First-principles data

Q: What does r2SCAN+rVV10 give for amorphous 65.8HfO2-23.5Sc2O3-10.7La2O3 (mol%) (remark: a learned potential made the glass; this method failed its lab check; its conductivities tend to be low)?
A: The Allen–Feldman thermal conductivity κ_AF at T = 100 K is 0.399 W m⁻¹ K⁻¹, the Allen–Feldman thermal conductivity κ_AF at T = 150 K is 0.559 W m⁻¹ K⁻¹, the Allen–Feldman thermal conductivity κ_AF at T = 200 K is 0.678 W m⁻¹ K⁻¹, the Allen–Feldman thermal conductivity κ_AF at T = 250 K is 0.762 W m⁻¹ K⁻¹, the Allen–Feldman thermal conductivity κ_AF at T = 400 K is 0.892 W m⁻¹ K⁻¹ and the Allen–Feldman thermal conductivity κ_AF at T = 500 K is 0.931 W m⁻¹ K⁻¹.

Q: What does r2SCAN+rVV10 give for amorphous 34.6HfO2-32.4ZrO2-11.7La2O3-21.2TiO2 (mol%) (remark: a learned potential made the glass; this method failed its lab check; its conductivities tend to be low)?
A: The Allen–Feldman thermal conductivity κ_AF at T = 100 K is 0.412 W m⁻¹ K⁻¹, the Allen–Feldman thermal conductivity κ_AF at T = 150 K is 0.577 W m⁻¹ K⁻¹, the Allen–Feldman thermal conductivity κ_AF at T = 200 K is 0.700 W m⁻¹ K⁻¹, the Allen–Feldman thermal conductivity κ_AF at T = 250 K is 0.787 W m⁻¹ K⁻¹, the Allen–Feldman thermal conductivity κ_AF at T = 400 K is 0.925 W m⁻¹ K⁻¹ and the Allen–Feldman thermal conductivity κ_AF at T = 500 K is 0.966 W m⁻¹ K⁻¹.

Task: estimate the r2SCAN+rVV10 result for a-As50In10Ge8Se32 (remark: a learned potential made the glass; this method failed its lab check; its conductivities tend to be low).
Answer: Allen–Feldman thermal conductivity κ_AF at T = 600 K 0.179 W m⁻¹ K⁻¹

Task: estimate the r2SCAN+rVV10 result for amorphous Sb8Te82Se10 (remark: a learned potential made the glass; this method failed its lab check; its conductivities tend to be low).
Answer: Allen–Feldman thermal conductivity κ_AF at T = 600 K 0.151 W m⁻¹ K⁻¹

Task: estimate the r2SCAN+rVV10 result for amorphous 66SiO2-34ZnO (mol%) (remark: a learned potential made the glass; this method failed its lab check; its conductivities tend to be low).
Answer: Allen–Feldman thermal conductivity κ_AF at T = 100 K 0.396 W m⁻¹ K⁻¹, Allen–Feldman thermal conductivity κ_AF at T = 150 K 0.525 W m⁻¹ K⁻¹, Allen–Feldman thermal conductivity κ_AF at T = 200 K 0.613 W m⁻¹ K⁻¹, Allen–Feldman thermal conductivity κ_AF at T = 250 K 0.676 W m⁻¹ K⁻¹, Allen–Feldman thermal conductivity κ_AF at T = 400 K 0.791 W m⁻¹ K⁻¹ and Allen–Feldman thermal conductivity κ_AF at T = 500 K 0.833 W m⁻¹ K⁻¹

Task: estimate the r2SCAN+rVV10 result for a-Ge14Se86 (remark: a learned potential made the glass; this method failed its lab check; its conductivities tend to be low).
Answer: Allen–Feldman thermal conductivity κ_AF at T = 600 K 0.130 W m⁻¹ K⁻¹

Task: estimate the r2SCAN+rVV10 result for a-As5Se86Te9 (remark: a learned potential made the glass; this method failed its lab check; its conductivities tend to be low).
Answer: Allen–Feldman thermal conductivity κ_AF at T = 100 K 0.126 W m⁻¹ K⁻¹, Allen–Feldman thermal conductivity κ_AF at T = 150 K 0.131 W m⁻¹ K⁻¹, Allen–Feldman thermal conductivity κ_AF at T = 200 K 0.133 W m⁻¹ K⁻¹, Allen–Feldman thermal conductivity κ_AF at T = 250 K 0.134 W m⁻¹ K⁻¹, Allen–Feldman thermal conductivity κ_AF at T = 400 K 0.135 W m⁻¹ K⁻¹ and Allen–Feldman thermal conductivity κ_AF at T = 500 K 0.136 W m⁻¹ K⁻¹

Q: What does r2SCAN+rVV10 give for a-As7S69Se24 (remark: a learned potential made the glass; this method failed its lab check; its conductivities tend to be low)?
A: The Allen–Feldman thermal conductivity κ_AF at T = 100 K is 0.128 W m⁻¹ K⁻¹, the Allen–Feldman thermal conductivity κ_AF at T = 150 K is 0.134 W m⁻¹ K⁻¹, the Allen–Feldman thermal conductivity κ_AF at T = 200 K is 0.137 W m⁻¹ K⁻¹, the Allen–Feldman thermal conductivity κ_AF at T = 250 K is 0.139 W m⁻¹ K⁻¹, the Allen–Feldman thermal conductivity κ_AF at T = 400 K is 0.140 W m⁻¹ K⁻¹ and the Allen–Feldman thermal conductivity κ_AF at T = 500 K is 0.141 W m⁻¹ K⁻¹.

Task: estimate the r2SCAN+rVV10 result for a-Sb14Ge13Te73 (remark: a learned potential made the glass; this method failed its lab check; its conductivities tend to be low).
Answer: Allen–Feldman thermal conductivity κ_AF at T = 100 K 0.143 W m⁻¹ K⁻¹, Allen–Feldman thermal conductivity κ_AF at T = 150 K 0.149 W m⁻¹ K⁻¹, Allen–Feldman thermal conductivity κ_AF at T = 200 K 0.151 W m⁻¹ K⁻¹, Allen–Feldman thermal conductivity κ_AF at T = 250 K 0.152 W m⁻¹ K⁻¹, Allen–Feldman thermal conductivity κ_AF at T = 400 K 0.153 W m⁻¹ K⁻¹ and Allen–Feldman thermal conductivity κ_AF at T = 500 K 0.153 W m⁻¹ K⁻¹

Task: estimate the r2SCAN+rVV10 result for amorphous As44Ge22Se34 (remark: a learned potential made the glass; this method failed its lab check; its conductivities tend to be low).
Answer: Allen–Feldman thermal conductivity κ_AF at T = 600 K 0.169 W m⁻¹ K⁻¹

Task: estimate the r2SCAN+rVV10 result for amorphous Al78Zr22 oxide (remark: a learned potential made the glass; this method failed its lab check; its conductivities tend to be low).
Answer: Allen–Feldman thermal conductivity κ_AF at T = 100 K 0.501 W m⁻¹ K⁻¹, Allen–Feldman thermal conductivity κ_AF at T = 150 K 0.783 W m⁻¹ K⁻¹, Allen–Feldman thermal conductivity κ_AF at T = 200 K 1.00 W m⁻¹ K⁻¹, Allen–Feldman thermal conductivity κ_AF at T = 250 K 1.17 W m⁻¹ K⁻¹, Allen–Feldman thermal conductivity κ_AF at T = 400 K 1.44 W m⁻¹ K⁻¹ and Allen–Feldman thermal conductivity κ_AF at T = 500 K 1.53 W m⁻¹ K⁻¹

Task: estimate the r2SCAN+rVV10 result for amorphous 71.3SnO2-14.9Ga2O3-13.8WO3 (mol%) (remark: a learned potential made the glass; this method failed its lab check; its conductivities tend to be low).
Answer: Allen–Feldman thermal conductivity κ_AF at T = 100 K 0.378 W m⁻¹ K⁻¹, Allen–Feldman thermal conductivity κ_AF at T = 150 K 0.507 W m⁻¹ K⁻¹, Allen–Feldman thermal conductivity κ_AF at T = 200 K 0.598 W m⁻¹ K⁻¹, Allen–Feldman thermal conductivity κ_AF at T = 250 K 0.663 W m⁻¹ K⁻¹, Allen–Feldman thermal conductivity κ_AF at T = 400 K 0.768 W m⁻¹ K⁻¹ and Allen–Feldman thermal conductivity κ_AF at T = 500 K 0.801 W m⁻¹ K⁻¹

Q: What does r2SCAN+rVV10 give for amorphous 49.1Al2O3-22.7Na2O-10P2O5-18.2SiO2 (mol%) (remark: a learned potential made the glass; this method failed its lab check; its conductivities tend to be low)?
A: The Allen–Feldman thermal conductivity κ_AF at T = 100 K is 0.469 W m⁻¹ K⁻¹, the Allen–Feldman thermal conductivity κ_AF at T = 150 K is 0.661 W m⁻¹ K⁻¹, the Allen–Feldman thermal conductivity κ_AF at T = 200 K is 0.795 W m⁻¹ K⁻¹, the Allen–Feldman thermal conductivity κ_AF at T = 250 K is 0.890 W m⁻¹ K⁻¹, the Allen–Feldman thermal conductivity κ_AF at T = 400 K is 1.05 W m⁻¹ K⁻¹ and the Allen–Feldman thermal conductivity κ_AF at T = 500 K is 1.10 W m⁻¹ K⁻¹.

Q: What does r2SCAN+rVV10 give for amorphous 53ZrO2-47TiO2 (mol%) (remark: a learned potential made the glass; this method failed its lab check; its conductivities tend to be low)?
A: The Allen–Feldman thermal conductivity κ_AF at T = 100 K is 0.474 W m⁻¹ K⁻¹, the Allen–Feldman thermal conductivity κ_AF at T = 150 K is 0.691 W m⁻¹ K⁻¹, the Allen–Feldman thermal conductivity κ_AF at T = 200 K is 0.851 W m⁻¹ K⁻¹, the Allen–Feldman thermal conductivity κ_AF at T = 250 K is 0.964 W m⁻¹ K⁻¹, the Allen–Feldman thermal conductivity κ_AF at T = 400 K is 1.15 W m⁻¹ K⁻¹ and the Allen–Feldman thermal conductivity κ_AF at T = 500 K is 1.20 W m⁻¹ K⁻¹.

Q: What does r2SCAN+rVV10 give for a-C78Si22 (ρ = 2.014 g/cm³) (remark: a learned potential made the glass; this method failed its lab check; its conductivities tend to be low)?
A: The Allen–Feldman thermal conductivity κ_AF at T = 100 K is 0.389 W m⁻¹ K⁻¹, the Allen–Feldman thermal conductivity κ_AF at T = 150 K is 0.615 W m⁻¹ K⁻¹, the Allen–Feldman thermal conductivity κ_AF at T = 200 K is 0.791 W m⁻¹ K⁻¹, the Allen–Feldman thermal conductivity κ_AF at T = 250 K is 0.925 W m⁻¹ K⁻¹, the Allen–Feldman thermal conductivity κ_AF at T = 400 K is 1.16 W m⁻¹ K⁻¹ and the Allen–Feldman thermal conductivity κ_AF at T = 500 K is 1.25 W m⁻¹ K⁻¹.

Task: estimate the r2SCAN+rVV10 result for amorphous 83.7TiO2-12.2Ta2O5-4.1Lu2O3 (mol%) (remark: a learned potential made the glass; this method failed its lab check; its conductivities tend to be low).
Answer: Allen–Feldman thermal conductivity κ_AF at T = 100 K 0.435 W m⁻¹ K⁻¹, Allen–Feldman thermal conductivity κ_AF at T = 150 K 0.637 W m⁻¹ K⁻¹, Allen–Feldman thermal conductivity κ_AF at T = 200 K 0.787 W m⁻¹ K⁻¹, Allen–Feldman thermal conductivity κ_AF at T = 250 K 0.895 W m⁻¹ K⁻¹, Allen–Feldman thermal conductivity κ_AF at T = 400 K 1.07 W m⁻¹ K⁻¹ and Allen–Feldman thermal conductivity κ_AF at T = 500 K 1.13 W m⁻¹ K⁻¹

Task: estimate the r2SCAN+rVV10 result for amorphous Zr46Zn30Hf14Ta10 oxide (remark: a learned potential made the glass; this method failed its lab check; its conductivities tend to be low).
Answer: Allen–Feldman thermal conductivity κ_AF at T = 100 K 0.452 W m⁻¹ K⁻¹, Allen–Feldman thermal conductivity κ_AF at T = 150 K 0.631 W m⁻¹ K⁻¹, Allen–Feldman thermal conductivity κ_AF at T = 200 K 0.761 W m⁻¹ K⁻¹, Allen–Feldman thermal conductivity κ_AF at T = 250 K 0.851 W m⁻¹ K⁻¹, Allen–Feldman thermal conductivity κ_AF at T = 400 K 0.993 W m⁻¹ K⁻¹ and Allen–Feldman thermal conductivity κ_AF at T = 500 K 1.04 W m⁻¹ K⁻¹

Task: estimate the r2SCAN+rVV10 result for a-Ge29Si24Sb16Te31 (remark: a learned potential made the glass; this method failed its lab check; its conductivities tend to be low).
Answer: Allen–Feldman thermal conductivity κ_AF at T = 600 K 0.167 W m⁻¹ K⁻¹

Task: estimate the r2SCAN+rVV10 result for amorphous Si50N35H15 at 2.273 g/cm³ (remark: a learned potential made the glass; this method failed its lab check; its conductivities tend to be low).
Answer: Allen–Feldman thermal conductivity κ_AF at T = 100 K 0.364 W m⁻¹ K⁻¹, Allen–Feldman thermal conductivity κ_AF at T = 150 K 0.528 W m⁻¹ K⁻¹, Allen–Feldman thermal conductivity κ_AF at T = 200 K 0.639 W m⁻¹ K⁻¹, Allen–Feldman thermal conductivity κ_AF at T = 250 K 0.715 W m⁻¹ K⁻¹, Allen–Feldman thermal conductivity κ_AF at T = 400 K 0.839 W m⁻¹ K⁻¹ and Allen–Feldman thermal conductivity κ_AF at T = 500 K 0.879 W m⁻¹ K⁻¹

Task: estimate the r2SCAN+rVV10 result for amorphous Ta2O5 (remark: a learned potential made the glass; this method failed its lab check; its conductivities tend to be low).
Answer: Allen–Feldman thermal conductivity κ_AF at T = 600 K 0.813 W m⁻¹ K⁻¹

Task: estimate the r2SCAN+rVV10 result for amorphous 70ZrO2-30PbO (mol%) (remark: a learned potential made the glass; this method failed its lab check; its conductivities tend to be low).
Answer: Allen–Feldman thermal conductivity κ_AF at T = 600 K 0.822 W m⁻¹ K⁻¹

Task: estimate the r2SCAN+rVV10 result for amorphous 58.7Ga2O3-41.3SnO2 (mol%) (remark: a learned potential made the glass; this method failed its lab check; its conductivities tend to be low).
Answer: Allen–Feldman thermal conductivity κ_AF at T = 100 K 0.472 W m⁻¹ K⁻¹, Allen–Feldman thermal conductivity κ_AF at T = 150 K 0.639 W m⁻¹ K⁻¹, Allen–Feldman thermal conductivity κ_AF at T = 200 K 0.753 W m⁻¹ K⁻¹, Allen–Feldman thermal conductivity κ_AF at T = 250 K 0.833 W m⁻¹ K⁻¹, Allen–Feldman thermal conductivity κ_AF at T = 400 K 0.959 W m⁻¹ K⁻¹ and Allen–Feldman thermal conductivity κ_AF at T = 500 K 0.997 W m⁻¹ K⁻¹

Q: What does r2SCAN+rVV10 give for a-C38Si38H24 (ρ = 2.109 g/cm³) (remark: a learned potential made the glass; this method failed its lab check; its conductivities tend to be low)?
A: The Allen–Feldman thermal conductivity κ_AF at T = 600 K is 0.993 W m⁻¹ K⁻¹.

Task: estimate the r2SCAN+rVV10 result for amorphous 83HfO2-9TiO2-8ZrO2 (mol%) (remark: a learned potential made the glass; this method failed its lab check; its conductivities tend to be low).
Answer: Allen–Feldman thermal conductivity κ_AF at T = 100 K 0.407 W m⁻¹ K⁻¹, Allen–Feldman thermal conductivity κ_AF at T = 150 K 0.566 W m⁻¹ K⁻¹, Allen–Feldman thermal conductivity κ_AF at T = 200 K 0.689 W m⁻¹ K⁻¹, Allen–Feldman thermal conductivity κ_AF at T = 250 K 0.780 W m⁻¹ K⁻¹, Allen–Feldman thermal conductivity κ_AF at T = 400 K 0.929 W m⁻¹ K⁻¹ and Allen–Feldman thermal conductivity κ_AF at T = 500 K 0.976 W m⁻¹ K⁻¹